* Ni2PtAl (I-4m2, no. 119): DFT (r2SCAN) total spin moment (SOC included) 0.95 μB per formula unit
* Np2N3 (Ia-3): DFT (r2SCAN) formation energy per atom -1.55 eV atom⁻¹